Calculated properties

Ti₄AlC₃ in P6₃/mmc, dilute Ir impurity / DFT-PBEsol / E_sol(Ir_Al) 0.10 eV / heat of solution of iridium on the aluminum sublattice at the solubility limit 1.77 eV / change in supercell volume on replacing one aluminum atom with iridium -4.1 Å³